{"compound": "As adatom on free-standing monolayer 2H-MoS2", "method": "HSE06", "remark": "the same atoms are lower as another defect; such sites, shapes and spins missed their lab check", "Δz of As above the outermost atomic plane (q = 0) [Å]": 2.15, "Bader net charge on arsenic in charge state 0 [e]": 0.20, "total magnetic moment (spin only) in charge state -1 [μB]": 0.0, "dNN(As–S), q = -1 [Å]": 2.08, "Δz of As above the outermost atomic plane (q = -1) [Å]": 2.12, "Bader net charge on arsenic in charge state -1 [e]": 0.03}